With DFT-PBEsol, we obtain for MgZnS2 in I-42d a lowest ω_opt(Γ) (< 0 if imaginary) of 97.03 cm-1, an average lattice thermal conductivity at 300 K of 13.11 W/(m K), a lattice thermal conductivity perpendicular to the c axis at 300 K of 13.04 W/(m K), a c-axis lattice thermal conductivity at 300 K of 13.27 W/(m K) and a lattice thermal conductivity (κxx + κyy + κzz)/3 at 300 K with one isotope per element of 13.50 W/(m K).
Calculations on O3-type NaCoO2 with PET-MAD-S 1.6+D3(BJ) (machine-learned potential) yield a mean atomic volume of 9.2 Å³/atom.
With r2SCAN-L, we obtain for silver copper silicide (AgCuSi) in P-6m2 a ΔHf of 0.26 eV/atom.
Calculations on tin sulfide (Sn2S3) in C2/m with r2SCAN+rVV10 yield a DOS within ~0.2 eV of EF of 0.239 states/eV per atom.